Simulation summary

formula  symmetry  case  theory  remark  ΔE_sub [eV]
Sr2MgTeO6  C2/m  Cl incorporated on the O sublattice (Cl(O)) (5-fold site), 1 in every 24 substituted  r2SCAN+rVV10  doubtful: it includes the strain energy of another functional's geometry  4.23
rock-salt InAs  Fm-3m  Ge substituting for In, 1 in 16  HSE06  doubtful  0.53